Computed values

Q: What does hybrid DFT (HSE06) give for zinc at a substitutional site complexed with the cobalt interstitial in Si (charge -1, spin 1, about C3v symmetry, nucleus: Zn with 4 Si at 2.30 to 2.43 Å and 1 Co at 2.40 Å, part of the defect, 2.4 Å from the atom with the most spin) (remark: the isotropic part lacks core polarization)?
A: The isotropic hyperfine coupling constant of ⁶⁷Zn is -2.22 MHz and the ⁶⁷Zn anisotropic hyperfine constant b (A∥ = a + 2b) is -0.96 MHz.

Task: estimate the RPBE//rev-vdW-DF2 result for AlH(CH3) adsorbed on the Cl-precovered (5.9 nm⁻²), Al/Rh-terminated RhAl(110) surface (simulation cell of 1.01 nm² in the surface plane) (remark: the same calculation in rev-vdW-DF2 missed its lab check on clean surfaces; a bond is so stretched that an adsorbate may be little more than its pieces).
Answer: E_ads − E_ads(clean surface), positive if weaker 0.15 eV

Q: What does binary-encounter-Bethe (BEB) theory on G0W0 levels//ωB97X-D3(BJ) give for gaseous Me-amd (name: the neutral radical of the N,N'-dimethylacetamidinato ligand) (remark: not checked against measurements)?
A: The total electron-impact ionization cross section at 10 eV is 0.0540 Å², the total electron-impact ionization cross section at 12 eV is 0.616 Å², the total electron-impact ionization cross section at 15 eV is 1.87 Å², the total electron-impact ionization cross section at 20 eV is 5.19 Å², the total electron-impact ionization cross section at 30 eV is 10.2 Å² and the total electron-impact ionization cross section at 50 eV is 14.4 Å².

Task: estimate the result of a mean-field microkinetic model on optB88-vdW//rev-vdW-DF2 (worse than guessing on published processes) for thermal ALD of ScSi on Sc/Si-terminated ScSi(010) (axes c < a < b) from Sc(MeCp)3, then Si3H8 (doses: 10 Pa for 2 s then 100 Pa for 10 s, with 5 s purges) (remark: this model missed its lab check; the model has no silicide that is richer in Si; growth from the precursor alone may be false; the precursor already loosens a ligand as it lands; the model has no sink for the precursor's carbon, so any that stays limits growth; no growth of ScSi, with solid SiC favoured; that may be false, as this functional puts deposition too far uphill).
Answer: net number of Sc atoms deposited per unit area per cycle at 200 °C 0.00 atoms/nm², net number of Sc atoms deposited per unit area per cycle at 300 °C 0.00 atoms/nm² and net number of Sc atoms deposited per unit area per cycle at 400 °C 0.00 atoms/nm²

Q: What does HSE06-D3(BJ)//r2SCAN+rVV10 with a CCSD(T) cluster correction give for the reaction O-BCl2* + H2O2 → O-BCl(OOH)* + HCl (co-reactant's ligand exchange; following O-H* + BCl3 → O-BCl2* + HCl; the grafted B is bonded to one O of the surface) on (101) surface of α-cristobalite SiO2 with 4.9 Q³ silanols per nm² (periodic cell with a 1.63 nm² cross section) (remark: r2SCAN+rVV10 missed its lab check on barriers)?
A: The barrier height ΔE‡ referenced to the adsorbed reactant state is 0.51 eV, the ΔETS (vs. separated reactants) is -0.26 eV, the E(TS) − E(adsorbed products) is 0.61 eV and the effective activation barrier E_eff (maximum height of any state above any preceding state, desorption included) is 0.51 eV.

Q: What does HSE06 (relaxed in HSE06) give for an interstitial O2 molecule in amorphous In-Ga-Zn oxide (In:Ga:Zn = 1:4:1) (mean over sites next to voids) (remark: a learned potential made the glass; not checked against measurements, and a related check on crystals missed)?
A: The transition level ε(0/2−) measured down from the CBM is 0.80 eV, the transition level ε(0/1−) measured down from the CBM is 0.86 eV and the transition level ε(1−/2−) measured down from the CBM is 0.74 eV.

Q: What does harmonic transition-state theory on RPBE//rev-vdW-DF2 give for the reaction AlCpCl2* → AlCpCl* + Cl* on Al-terminated D023-ZrAl3(110)?
A: The log10 kf(200 °C) in s⁻¹ is 12.3, the log10 kf(300 °C) in s⁻¹ is 12.4, the log10 kf(400 °C) in s⁻¹ is 12.4, the common logarithm of the rate constant of the back reaction in s⁻¹ per site, at 300 °C and unit coverages is 10.7 and the common logarithm of the reaction probability per molecule striking the surface from the gas at 300 °C is 0.0.

Q: What does optB88-vdW//rev-vdW-DF2 give for the reaction SiH3Cl* → SiH3* + Cl* on Ni-terminated δ-Ni2Si(100) (axes b < a < c) precovered with 5.7 Cl per nm² (simulation cell of 1.05 nm² in the surface plane) (remark: not checked against measurements; the layer rearranges into a higher form than its reference, and a lower one may exist)?
A: The reaction energy at infinite separation of the adsorbed species is -0.08 eV.

Q: What does rev-vdW-DF2 give for the reaction cyclo[C(CH3)N(CH3)SiN(CH3)]* → SiN(C(CH3)(NCH3))(CH3)* on Ni/Si-terminated NiSi(010) (axes b < a < c) (remark: not checked against measurements)?
A: The reaction energy at infinite separation of the adsorbed species is -0.43 eV.

Task: estimate the PBEsol at r2SCAN's lattice result for B on Mg's site next to F on O's site in MgO [Fm-3m] (charge -1, C1 but nearly Cs symmetry, local vibrational mode: the only one, mainly a stretch of O-B) (remark: its lab check passed, but had no case like this).
Answer: harmonic vibrational frequency 988 cm⁻¹

Q: What does r2SCAN molecular dynamics give for the recoil ejection of HfCl from the surface of surface of amorphous HfO2, initially bare, with 0.8 HCl per nm² added (simulated at 0 K in a 1.19 nm² cell, one trajectory: HfCl (5 Hf-O bonds to the surface, Hf 2.21 Å below the highest atom) kicked as a whole along the outward normal with 25.37 eV, the departing fragment being the kicked atoms plus any ligands held on them, less any that have broken away) (remark: may be off, as the trajectory didn't conserve energy well; a learned potential made the glass)?
A: The kinetic energy associated with the fragment's normal velocity at 11.8 fs is 23.70 eV, the kinetic energy associated with the fragment's normal velocity at 22.3 fs is 20.69 eV, the kinetic energy associated with the fragment's normal velocity at 34.3 fs is 16.96 eV, the kinetic energy associated with the fragment's normal velocity at 47.8 fs is 13.25 eV, the kinetic energy associated with the fragment's normal velocity at 62.8 fs is 10.62 eV and the kinetic energy associated with the fragment's normal velocity at 80.8 fs is 8.04 eV.

Task: estimate the CCSD(T)//ωB97X-D3(BJ) result for the gas-phase dissociation PMe2Ph → PMePh + CH3 (remark: not checked against measurements).
Answer: BDE at 0 K 2.95 eV

Task: estimate the rev-vdW-DF2 result for the band of the C-H stretch of CH bonded to two C and two Co (one mode per cell) at the reacting site after the step aniline → NHPh* + H* (aniline dissociates at a bond to H) on uncovered (0001) face of cobalt (lateral cell size 0.8 nm²) (remark: not checked against measurements; the product may have lower forms).
Answer: infrared band strength per cell for out-of-plane polarisation 0.1 km/mol

Q: What does HSE06 on r2SCAN geometries give for Cd interstitial in a-Si3N4 (0 charge state, average over supercells) (remark: not checked against measurements; a learned potential made the glass; the guest binds to a flaw of the glass in some cells; a lower path may be missing)?
A: The energy barrier to migrate 10 Å from the most stable site is 4.98 eV.

Task: estimate the DFT (r2SCAN) result for an O atom (bonded to 4 Zn; 3.51 Å from the defect) at an O vacancy holding one H (charge -1; as H on metal; the missing O was bonded to 1 In and 3 Zn; nearest metals In at 1.5 Å, Zn at 1.8 Å, Zn at 1.9 Å, Zn at 2.2 Å and In at 3.3 Å) in amorphous In-Zn-O with In:Zn = 1:3 (remark: such values missed their lab check; a learned potential made the glass; it may ionize in a larger cell; metals trap two of the electrons, and in HSE06 such forms are almost never as stable as charge +1).
Answer: ¹⁷O QCC (C_Q) 1.21 MHz and electric-field-gradient (EFG) asymmetry η 0.46

Q: What does HSE06 on r2SCAN geometries give for Rh interstitial in a-Zn2SiO4 (charge state +3, EF at midgap, averaged over the lowest-energy site of each cell) (remark: not checked against measurements; a learned potential made the glass)?
A: The solution energy (atomic Rh reference) is -3.21 eV.

Q: What does DD-PBE0 on HSE06 geometries give for manganese at the gallium position complexed with a nitrogen interstitial in GaN (q = 0, S = 5/2, approximately C1 symmetry) (remark: a state with opposed spins is lower; not HSE06's ground state)?
A: The total spin-up minus spin-down population of the Ga atoms is 0.15 electrons, the total spin-up minus spin-down population of the Mn atoms is 3.83 electrons and the total spin-up minus spin-down population of the N atoms is 1.02 electrons.

Q: What does PBEsol on HSE06 geometries give for chlorine at the oxygen position complexed with niobium at the zirconium position in monoclinic ZrO2 (charge +1, spin 1/2, on the O site with 3 Zr at a mean 2.09 Å, about C1 symmetry, nucleus: Nb with 6 O at 2.03 to 2.20 Å and 1 Cl at 2.37 Å, part of the defect and with the most spin) (remark: transition-metal guests' couplings missed their lab check; much of the isotropic part may be the PAW potential's error; the PAW potential put a test molecule's isotropic part far off; the orbital term is left out, and may be large)?
A: The ⁹³Nb isotropic hyperfine coupling constant is -133 MHz.

Q: What does RPBE//rev-vdW-DF2 give for the reaction MoCl4* → MoCl3* + Cl* on Si-terminated Mo3Si(110) precovered with 7.4 Cl per nm² (simulation cell of 1.35 nm² in the surface plane) (remark: the layer rearranges into a higher form than its reference, and a lower one may exist; any barrier to entering the layer is left out)?
A: The transition-state energy relative to the gas-phase reactant is 2.54 eV.

Task: estimate the HSE06 (relaxed in HSE06) result for interstitial O in non-crystalline Ga-Zn oxide of metal ratio Ga:Zn = 5:1 (remark: a learned potential made the glass; not checked against measurements, and a related check on crystals missed).
Answer: SD of the effective U over sites 0.42 eV

Task: estimate the DFT-PBEsol result for the band of the antisymmetric Si-C stretch of CH3 bonded to Si (mixed with the rock of CH3 bonded to Si; one mode per cell) at the reacting site after the step O-H* + SiMe3(NMe2) → O-SiMe3* + HNMe2 on Ge(100)-(2×1), with one OH and one H on each dimer, and every OH on the same side of the row (1.3 nm² cell) (remark: not checked against measurements; the product may have lower forms; rough, from few k-points).
Answer: integrated IR absorption intensity per cell, summed over both in-plane polarisations 0.3 km/mol

Task: estimate the r2SCAN on r2SCAN+rVV10 geometries result for an Al atom (bonded to 3 C, and to O of the surface) of intact adsorbed AlMe3 on clean surface of Al2O3 in the amorphous phase (coverage 0.90 × 10¹⁴ cm⁻²) (remark: one small patch, and a learned potential made the glass; at best metastable, as a reacted form is lower).
Answer: ground-state partial charge on Al from Bader analysis 2.33 e, Bader charge on core-ionised Al, counting the hole's positive charge 2.44 e and increase in the adsorbate's Bader electron population with the core hole (an overestimate of the charge transfer) 0.16

Q: What does HSE06 on r2SCAN geometries give for the Ga vacancy at the Ga core of the sessile vacancy-type Frank partial in GaAs [F-43m, no. 216] ((111) stacking fault bounded by a 1/3⟨111⟩ partial running along ⟨110⟩, minimum-energy core found, linear defect density 1 per 16.0 Å) (remark: not checked against measurements)?
A: The ground-state charge of the core-segregated defect with EF at the middle of the band gap is -1 e, the ground-state charge of the defect in bulk material away from the dislocation, EF at the middle of the band gap is -2 e, the (+3/+1) transition level above the bulk valence band maximum for the defect in bulk material is 0.19 eV, the (+1/-2) transition level above the bulk valence band maximum for the defect in bulk material is 0.51 eV and the (-2/-3) transition level above the bulk valence band maximum for the defect in bulk material is 0.71 eV.

Task: estimate the r2SCAN+rVV10 result for the reaction Si-C + H2S → Si-SH + H-C of one molecule with one Si-C bond in amorphous organosilica (SiCOH) with a quarter of its siloxane linkages replaced by Si-CH2-Si (represented by Si32C16O48H32) (for one 1.9 Å Si–C bond selected for low product energy, attacked Si coordinated by 1 O and 3 C, leaving C by 2 H and 2 Si, at 108°, 109° and 117° to the breaking bond) (remark: this method missed its lab check on reaction energies; the glass is a bond-switching model).
Answer: ΔrG at 25 °C and gas partial pressures of 1 bar each -0.05 eV, ΔrG at 400 °C and gas partial pressures of 1 bar each 0.52 eV and ΔrG at 900 °C and gas partial pressures of 1 bar each 1.23 eV